Simulation summary

We ran DFT-LDA on Co2HfSi2 (Fmmm) and found that its calculated E_gap is 0.00 eV.
We ran OFR2 on a calcium substitutional on tungsten in WRh3 (P6_3/mmc, No. 194) (site fraction 1/6) and found that its average DOS within approximately ±0.4 eV of the Fermi level is 0.701 states/eV per atom.
When epsilon carbide (Fe3C) is calculated with r2SCAN meta-GGA, the lattice parameter along the a axis is 4.665 Å and the c-axis lattice parameter is 4.320 Å. In the lab, Fe3C (P6322) shows a = 4.77, c = 4.35 Å (ε).
When WSTe (Imm2, No. 44) is calculated with PET-OMAD-S+D3(BJ) (machine-learned potential), the volume is 19.7 Å³/atom.
When Y3IrO (100) (Cmcm, No. 63) (7.3 Å thick layer) is calculated with DFT (PBEsol), the surface energy γ is 1.23 J/m2.
When a thin film exposing the (11-20) face of VO (roughly 9 angstroms thick) is calculated with DFT (PBEsol) (remark: doubtful), the lattice parameter along the a axis is 3.235 Å, the lattice constant b is 4.167 Å, the mean nearest-neighbour distance is 2.033 Å and the height difference Δz between the highest and lowest atoms is 7.886 Å.
When HfZr2Zn3 (110) (P4/mmm, No. 123) (7.0 Å thick layer) is calculated with r²SCAN+SOC, the calculated E_gap is 0.00 eV.
When the (10-10) surface of PdNi5 (P-3m1) (6.6 Å film) is calculated with HSE06 hybrid DFT (remark: doubtful: the cells may be in different spin or electronic states, so their differences needn't come from the stated change), the average DOS within approximately ±0.2 eV of the Fermi level is 0.258 states/eV per atom, the spin polarization near the Fermi level is -21.05 % and the largest local spin magnetic moment μ_spin is 1.061 μ_B.
When InAl4As3Sb2 (Cm) is calculated with PET-OMat-S+D3(BJ) (machine-learned potential), the lowest optical phonon frequency at Γ (imaginary shown as negative) is 43.96 1/cm.
When the neutral nitrogen vacancy (next to 4 Ga) in In2Ga4N5As (P3, No. 143) (36-atom simulation cell, with respect to the elemental phases) is calculated with r²SCAN+rVV10, the E_f is 3.73 eV.
We ran DFT (PBEsol) on ZrTiCo2Ge2 (Cm) and found that its average DOS within approximately ±0.4 eV of the Fermi level is 0.799 states/eV per atom and its formation energy referenced to the P63mc phases of TiCoGe and ZrCoGe is -3.563 meV/atom.
We ran HSE06 hybrid DFT on IrAlF6 (10-10) (R-3, No. 148) (4.3 Å thick layer) and found that its surface energy γ is 0.73 J/m2.
We ran DFT (PBEsol) on an yttrium substitutional on titanium in tetragonal SrTiO3 (site fraction 1/8) and found that its substitution energy is 2.85 eV.
We ran DFT (PBEsol) on the neutral scandium vacancy in Sc3NiGa3Si2 (P31m, No. 157) (27-atom simulation cell, with respect to the elemental phases) and found that its E_f is 2.83 eV.
We ran r²SCAN+rVV10 on Cr8Rh (101) (I4/mmm, No. 139) (5.4 Å thick layer) and found that its surface energy γ is 3.66 J/m2.
When Au substituting for Sn in BaSn3O4 (P-62c) (1 in 12) is calculated with HSE06 hybrid DFT (remark: doubtful: it includes the strain energy of another functional's geometry), the substitution energy is 3.86 eV.